We ran rev-vdW-DF2 on atomic C adsorbed on Ru/Si-terminated CsCl-type RuSi(110) precovered with 12.3 Si per nm² (surface cell area 0.97 nm²) and found that its sum of net atomic Bader charges over the adsorbate is -2.24 e, its ΔΦ_ads is -0.10 eV and its wavenumber of the stiffest harmonic adsorbate mode is 858 cm^-1.
We ran rev-vdW-DF2 on SiH3 adsorbed on Si-terminated CoSi2(111) precovered with 5.4 Co per nm² (surface cell area 1.12 nm²) and found that its sum of net atomic Bader charges over the adsorbate is 0.07 e, its ΔΦ_ads is -0.01 eV and its wavenumber of the stiffest harmonic adsorbate mode is 1504 cm^-1.
When WCl5 adsorbed on amorphous HfO2 with 6.7 F per nm² (molecular adsorbate, areal density 0.84 nm⁻²) is calculated with r2SCAN+rVV10 (remark: one small patch, and a learned potential made the glass; the surface is metastable, as it has a lower form; a bond of the surface opens), the adsorbate charge state from Bader charge analysis (net charge, electron gain negative) is -0.33 e, the adsorbate-induced shift of the vacuum level is 0.97 eV and the absolute net spin population of the adsorbate from Hirshfeld analysis is 1.01 Bohr magnetons.
We ran rev-vdW-DF2 on SiH3SiHSiH3 adsorbed on the CH3CH(CH3)O-precovered, Si-terminated C54-TiSi2(111) surface (4.4 CH3CH(CH3)O/nm²) (surface cell area 1.36 nm²) (remark: the surface itself rearranges; an adsorbed state may be short-lived; the layer has a lower arrangement that the search missed; the search may have missed a lower arrangement of the layer) and found that its sum of net atomic Bader charges over the adsorbate is -0.87 e, its ΔΦ_ads is 0.12 eV and its wavenumber of the stiffest harmonic adsorbate mode is 2167 cm^-1.
We ran rev-vdW-DF2 on Ni(dmap)2 adsorbed on Al/Ni-terminated NiAl(110) precovered with 1.8 CH3CH(CH2)CH3 per nm² (1.64 nm² cell, dmap: 1-dimethylamino-2-propoxide) and found that its sum of net atomic Bader charges over the adsorbate is -0.78 e, its ΔΦ_ads is -0.94 eV and its wavenumber of the stiffest harmonic adsorbate mode is 3085 cm^-1.
We ran rev-vdW-DF2 on CH/ScSi(010) (Sc/Si-terminated, axis convention c < a < b) and found that its sum of net atomic Bader charges over the adsorbate is -1.71 e, its work function change upon adsorption at one adsorbate per 1.16 nm² is 0.14 eV and its wavenumber of the stiffest harmonic adsorbate mode is 2886 cm^-1.
When Si(OEt)4 adsorbed on fluorinated rutile TiO2(110), with 5.2 terminal F and 5.2 bridging F per nm² (molecular adsorbate, areal density 0.87 nm⁻²) is calculated with r2SCAN+rVV10 (remark: the surface is metastable, as it has a lower form; a bond of the surface opens), the adsorbate charge state from Bader charge analysis (net charge, electron gain negative) is 0.26 e and the adsorbate-induced shift of the vacuum level is -2.34 eV.
When AlCl3 adsorbed on Al/Sc-terminated Al3Sc(111) precovered with 2.5 (MeCp) per nm² (surface cell area 2.03 nm²) is calculated with rev-vdW-DF2 (remark: the surface itself rearranges; the layer rearranges into a higher form than its reference, and a lower one may exist; an adsorbed state may be short-lived; it may split as it lands; may include a further rebuilding of the surface), the sum of net atomic Bader charges over the adsorbate is -0.94 e, the ΔΦ_ads is 0.34 eV and the wavenumber of the stiffest harmonic adsorbate mode is 449 cm^-1.
When SiHCl3 adsorbed on Si-terminated MnP-type RhSi(011) (axes b < a < c) precovered with 3.8 CH2CHCH2 per nm² (surface cell area 1.58 nm²) is calculated with rev-vdW-DF2 (remark: the layer has a lower arrangement that the search missed), the sum of net atomic Bader charges over the adsorbate is -0.01 e, the ΔΦ_ads is 0.20 eV and the wavenumber of the stiffest harmonic adsorbate mode is 2201 cm^-1.
We ran rev-vdW-DF2 on NO(ads) on Ru(0001) at a preadsorbed 1,5-COD coverage of 1.3 nm⁻² (1.59 nm² cell, cod: 1,5-cyclooctadiene) and found that its sum of net atomic Bader charges over the adsorbate is -0.75 e, its ΔΦ_ads is 0.16 eV and its wavenumber of the stiffest harmonic adsorbate mode is 1340 cm^-1.
When hydrogen adatom on boron-precovered rhodium (211) (10.3 × 10¹⁴ B atoms/cm²) (surface cell area 1.07 nm²) is calculated with rev-vdW-DF2, the sum of net atomic Bader charges over the adsorbate is -0.20 e, the ΔΦ_ads is 0.01 eV and the wavenumber of the stiffest harmonic adsorbate mode is 1122 cm^-1.
We ran r2SCAN+rVV10 on HBr adsorbed on GaAs(110) with one OH on each top Ga and one H on each top As (molecular adsorbate, areal density 0.74 nm⁻²) (remark: the surface is metastable, as it has a lower form; at best metastable, as a reacted form is lower in r2SCAN+rVV10) and found that its adsorbate charge state from Bader charge analysis (net charge, electron gain negative) is 0.01 e and its adsorbate-induced shift of the vacuum level is -0.15 eV.
When ZnEt2 adsorbed on bare zinc-blende ZnS(110) (molecular adsorbate, areal density 0.82 nm⁻²) is calculated with r2SCAN+rVV10, the adsorbate charge state from Bader charge analysis (net charge, electron gain negative) is 0.08 e and the adsorbate-induced shift of the vacuum level is -0.55 eV.
We ran rev-vdW-DF2 on RuCp2 adsorbed on Al-terminated RuAl(100) precovered with 2.5 (Cp) per nm² (1.61 nm² cell) and found that its sum of net atomic Bader charges over the adsorbate is -0.02 e, its ΔΦ_ads is -0.25 eV and its wavenumber of the stiffest harmonic adsorbate mode is 3153 cm^-1.
When adsorbed NH2 on Ir(111) with preadsorbed O at 9.7 atoms/nm² (surface cell area 1.03 nm²) is calculated with rev-vdW-DF2 (remark: the layer rearranges into a higher form than its reference, and a lower one may exist; the search may have missed a lower arrangement of the layer), the sum of net atomic Bader charges over the adsorbate is -0.14 e, the ΔΦ_ads is -0.55 eV and the wavenumber of the stiffest harmonic adsorbate mode is 3430 cm^-1.
We ran rev-vdW-DF2 on Hf(CH3) adsorbed on the Hf/N-terminated HfN(100) surface and found that its sum of net atomic Bader charges over the adsorbate is 0.01 e, its work function change upon adsorption at one adsorbate per 1.03 nm² is 0.07 eV and its wavenumber of the stiffest harmonic adsorbate mode is 2932 cm^-1.
When aniline adsorbed on bare 4H-SiC(11-20) (molecular adsorbate, areal density 0.93 nm⁻²) is calculated with r2SCAN+rVV10, the adsorbate charge state from Bader charge analysis (net charge, electron gain negative) is -1.42 e and the adsorbate-induced shift of the vacuum level is -1.16 eV.
When ZrCl4 adsorbed on InP(100)-(2×2), ending in P dimers with one H each (coverage 0.72 per nm², intact) is calculated with r2SCAN+rVV10, the adsorbate charge state from Bader charge analysis (net charge, electron gain negative) is -0.26 e and the adsorbate-induced shift of the vacuum level is 0.61 eV.
When H2 adsorbate on delta-Ni2Si(100) indexed with b < a < c, Ni termination, precovered with PF3 at 2.9 nm⁻² (surface cell area 1.05 nm²) is calculated with rev-vdW-DF2, the sum of net atomic Bader charges over the adsorbate is 0.01 e, the ΔΦ_ads is -0.08 eV and the wavenumber of the stiffest harmonic adsorbate mode is 3007 cm^-1.
When SiMe3(NHSiMe3) adsorbed on a free monolayer of WSe2 (molecular adsorbate, areal density 0.66 nm⁻²) is calculated with r2SCAN+rVV10, the adsorbate charge state from Bader charge analysis (net charge, electron gain negative) is -0.02 e and the adsorbate-induced shift of the vacuum level is 0.02 eV.
When TaCl5 on Si-terminated TaSi2(10-12) with 3.9 preadsorbed N(CH3)2 per nm² (surface cell area 1.53 nm²) is calculated with rev-vdW-DF2, the sum of net atomic Bader charges over the adsorbate is -0.34 e, the ΔΦ_ads is 0.98 eV and the wavenumber of the stiffest harmonic adsorbate mode is 379 cm^-1.
We ran r2SCAN+rVV10 on SiMe3(NHSiMe3) adsorbed on α-cristobalite SiO2(101) with 4.9 F per nm² (coverage 0.61 per nm², intact) and found that its adsorbate charge state from Bader charge analysis (net charge, electron gain negative) is 0.04 e and its adsorbate-induced shift of the vacuum level is -0.11 eV.
We ran rev-vdW-DF2 on Ni(CH3CH(CH3)NCHCHNC(CH3)CH3)(iPr-dad) adsorbed on Ni(111) (iPr-dad: 1,4-diisopropyl-1,4-diazabutadiene) (remark: close to its periodic image, so may depend on the cell's size) and found that its sum of net atomic Bader charges over the adsorbate is -0.92 e.
When N2H4 adsorbed on Mo(110) precovered with 6.2 I per nm² (1.12 nm² cell) is calculated with rev-vdW-DF2, the sum of net atomic Bader charges over the adsorbate is 0.05 e, the ΔΦ_ads is -0.29 eV and the wavenumber of the stiffest harmonic adsorbate mode is 3328 cm^-1.
We ran r2SCAN+rVV10 on GeH4 on the fluorinated (111) surface of bixbyite Y2O3 carrying 3.1 bridging F atoms per nm² (molecular adsorbate, areal density 0.52 nm⁻²) and found that its adsorbate charge state from Bader charge analysis (net charge, electron gain negative) is 0.01 e and its adsorbate-induced shift of the vacuum level is -0.18 eV.
We ran rev-vdW-DF2 on Co(0001) with adsorbed CH3NC(CH3)NC and found that its sum of net atomic Bader charges over the adsorbate is -0.66 e, its work function change upon adsorption at one adsorbate per 0.85 nm² is -1.01 eV and its wavenumber of the stiffest harmonic adsorbate mode is 3067 cm^-1.
When SiCH3 on Si-terminated NiSi2(111) with 5.2 preadsorbed CH3 per nm² (surface cell area 1.15 nm²) is calculated with rev-vdW-DF2, the sum of net atomic Bader charges over the adsorbate is 0.10 e, the ΔΦ_ads is -0.26 eV and the wavenumber of the stiffest harmonic adsorbate mode is 3031 cm^-1.
We ran rev-vdW-DF2 on cyclo[C(CH3)(NCH3)N(CH3)Si] adsorbed on Ni/Si-terminated NiSi(010) (axes b < a < c) (remark: a bond is so stretched that an adsorbate may be little more than its pieces; some starts fell apart, so it may be short-lived) and found that its sum of net atomic Bader charges over the adsorbate is -0.90 e, its work function change upon adsorption at one adsorbate per 1.16 nm² is -0.82 eV and its wavenumber of the stiffest harmonic adsorbate mode is 3019 cm^-1.
We ran r2SCAN+rVV10 on ZrCl4 adsorbed on bare Ge(111), with adatoms and rest atoms (2×2) (coverage 0.60 per nm², intact) and found that its adsorbate charge state from Bader charge analysis (net charge, electron gain negative) is -0.21 e and its adsorbate-induced shift of the vacuum level is 0.73 eV.
We ran rev-vdW-DF2 on Si2H6 adsorbed on Si-terminated tetragonal WSi2(112) precovered with 4.0 N(CH3)2 per nm² (1.24 nm² cell) and found that its sum of net atomic Bader charges over the adsorbate is 0.00 e, its ΔΦ_ads is 0.06 eV and its wavenumber of the stiffest harmonic adsorbate mode is 2159 cm^-1.
When aniline adsorbed on Si(111), with one F on each top Si atom (coverage 0.87 per nm², intact) is calculated with r2SCAN+rVV10 (remark: the gap nearly closes, so it's sensitive to the cell and method; an idealized termination), the adsorbate charge state from Bader charge analysis (net charge, electron gain negative) is 0.08 e and the adsorbate-induced shift of the vacuum level is -0.32 eV.
When MeOH adsorbed on hydroxylated α-Al2O3(1-102), with 4.1 terminal OH and 4.1 bridging OH per nm² (molecular adsorbate, areal density 0.82 nm⁻²) is calculated with r2SCAN+rVV10, the adsorbate charge state from Bader charge analysis (net charge, electron gain negative) is -0.05 e and the adsorbate-induced shift of the vacuum level is -0.35 eV.